First-principles data

Task: estimate the r2SCAN+rVV10 result for C17H17ClN2O2 (Pc).
Answer: mean Bader basin volume (C) 9.8 Å³, mean Bader basin volume (H) 6.0 Å³, mean Bader basin volume (O) 15.3 Å³, mean Bader basin volume (N) 14.8 Å³ and mean Bader basin volume (Cl) 30.9 Å³

Q: What does r2SCAN+U give for Cs2KFeF6 double perovskite?
A: The mean Bader basin volume (Cs) is 33.7 Å³, the mean Bader basin volume (K) is 17.9 Å³, the mean Bader basin volume (Fe) is 7.2 Å³ and the mean Bader basin volume (F) is 15.4 Å³.

Q: What does r2SCAN meta-GGA give for ZrNi2Pt (I-4m2)?
A: The mean Bader basin volume (Zr) is 11.9 Å³, the mean Bader basin volume (Ni) is 12.6 Å³ and the mean Bader basin volume (Pt) is 19.6 Å³.

Q: What does r2SCAN+rVV10 give for Ca2YRh (Amm2)?
A: The mean Bader basin volume (Ca) is 23.7 Å³, the mean Bader basin volume (Y) is 37.1 Å³ and the mean Bader basin volume (Rh) is 39.9 Å³.